DFT results

Formula; Symmetry; System; Method; Result
cubic InGa7As8; F-43m; at a temperature of 600 K; r2SCAN; "κ_lat 11 W m⁻¹ K⁻¹; phonon thermal conductivity of the isotopically pure crystal 11 W m⁻¹ K⁻¹; lattice thermal conductivity at a grain size of 100 nm 5.9 W m⁻¹ K⁻¹; phonon thermal diffusivity Dph 6.4 mm²/s; CV per unit volume 1.74 MJ/(m³ K); heat-capacity-weighted anharmonic phonon linewidth as a percentage of frequency 1.3"
monoclinic LaBi3S6; P21/m; -; r2SCAN+rVV10; "average phonon frequency of the La atoms 109 cm-1; average phonon frequency of the Bi atoms 76 cm-1; average phonon frequency of the S atoms 206 cm-1"
KGe2V3O9; P63/mmc; -; r2SCAN+U; "root-mean-square displacement of K along one axis at 0 K 0.069 Å; root-mean-square displacement of Ge along one axis at 0 K 0.034 Å; root-mean-square displacement of V along one axis at 0 K 0.039 Å; root-mean-square displacement of O along one axis at 0 K 0.059 Å"
Cs2MoBrCl5; I4mm; -; r2SCAN+U+rVV10; "highest phonon frequency ω_max 348 cm-1; maximum longitudinal phonon frequency at the Gamma point 348 cm-1; mean vibrational frequency 139 cm-1; Debye temperature from the first moment of the phonon density of states 266 K; widest phononic band gap 47 cm-1; zero-point energy (ZPE) 25.8 meV/atom"